Simulation summary

When KNbO2S (space group P4mm) is calculated with PBEsol, the formation enthalpy is -2.02 eV atom⁻¹.

When NbMnC (space group Pnc2) is calculated with SevenNet-0 (machine-learned potential) (remark: without LO-TO splitting), the maximum zone-center phonon frequency (no LO-TO splitting) is 693 cm-1.

When o-Ni4B3 is calculated with r2SCAN, the largest Ni–ligand distance in the first coordination shell is 2.607 Å.

We ran PBE on ZrNiF6 (space group No. 225) and found that its V/N is 16.4 Å³ per atom.

We ran LDA on HgMgSe2 (space group No. 160) and found that its lowest Γ-point phonon frequency excluding acoustic modes (imaginary reported as negative) is 31.47 cm-1.

When Bi2GaInSe6 (space group P-6m2) is calculated with PBEsol, the formation enthalpy is -0.30 eV atom⁻¹.

When CaFe2Sb3O8 (space group Ama2) is calculated with PBE+U, the V/N is 16.3 Å³ per atom.

When Al2NP (space group No. 26) is calculated with PBE, the formation enthalpy is -0.83 eV atom⁻¹.

When Ca4HfN4 (space group P-1) is calculated with r2SCAN, the electron effective mass is 0.42 m_e.

We ran PET-OMAD-S+D3(BJ) (machine-learned potential) on LiAsBr4 (space group No. 12) and found that its isotropic shear modulus μ (Hill approximation) is 13.72 GPa, its Young's modulus (Voigt–Reuss–Hill average) is 34.40 GPa and its isotropic Poisson ratio (VRH) is 0.254.

When Mg2Br3I (space group No. 156) (+3% uniaxial strain along [11-20], other dimensions held) is calculated with HSE06@PBE, the computed VBM–CBM gap is 3.91 eV.

When AlInSb2 (space group No. 8) is calculated with r2SCAN, the average DOS within approximately ±0.2 eV of the Fermi level is 0.400 states/eV per atom.

When CuAu-I-type Ga2AsSb is calculated with r2SCAN, the lowest Γ-point phonon frequency excluding acoustic modes (imaginary reported as negative) is 67.30 cm-1.

We ran PBE on BP (space group P-6m2) and found that its average DOS within approximately ±0.2 eV of the Fermi level is 0.300 states/eV per atom and its mean Fermi velocity ⟨vF⟩ is 15.00 10⁵ m/s.

When WMoTe4 (space group P-6m2) is calculated with rev-vdW-DF2, the C33 is 46.99 GPa, the C44 is 20.90 GPa and the isotropic Poisson ratio (VRH) is 0.185.

When Zr2Sn3Al3 (space group P-4m2) is calculated with PET-OMAD-S (machine-learned potential), the V/N is 19.9 Å³ per atom.